Simulation summary

SnVS4 (P3m1, no. 156) by HSE06 -> calculated bandgap energy 0.4 eV
AlCuAg (P3m1, no. 156), +1.2% uniaxial strain along [0001] by PET-OMAD-S (machine-learned potential) -> strain energy 1.129 meV/atom, axial stress under uniaxial loading (tensile positive) 2.142 GPa
cubic AlN (F-43m, no. 216), +1.6% biaxial strain in the (001) plane, other dimensions held by PET-OMAD-S+D3(BJ) (machine-learned potential) -> strain energy 7.074 meV/atom, direction-averaged in-plane stress σip (positive for tension) 6.665 GPa
ordered InSe0.75S0.25 (P3m1, no. 156) by PBE+D3(BJ) -> E_form -0.5 eV atom⁻¹
Co4Fe4CN (P4/mmm, no. 123) by r2SCAN (remark: doubtful: it includes the strain energy of another functional's geometry) -> E_form 0.1 eV atom⁻¹
Sn2PbCaO6 (Pmm2, no. 25), at 2.5 GPa by HSE06@PBE -> calculated bandgap energy 2.8 eV
CoInO3 (R32), at 4 GPa by PBE -> calculated minimum vertical band gap 0.747 eV
AlIn2As2Sb (P3m1, no. 156), -0.8% biaxial strain in the (0001) plane by MACE-MPA-0 (machine-learned potential) (remark: without LO-TO splitting) -> top zone-centre optical mode 321 1/cm
Ni2AgSn (Fm-3m), +1.2% biaxial strain in the (110) plane by PBEsol -> mass density 10.00 g/cc, average distance from each atom to its closest neighbor 2.624 Å, shortest Ag–neighbor distance in the first coordination shell 2.633 Å, distance from silver to the furthest atom in its first coordination sphere 2.662 Å, strain component in the direction normal to (110) -1.118 %
NiMn2O3 (P-3m1, no. 164) by SevenNet-l3i5 (machine-learned potential) -> atomic volume 11 Å3/atom
In2MgGeO6 (P-6m2, no. 187), at 2 GPa by HSE06@PBE -> calculated minimum vertical band gap 1.957 eV
W3S4Se2, ultrathin sheet, -3% uniaxial strain along a shortest lattice vector by PBE (remark: doubtful) -> E_vac − E_CBM 3.3 eV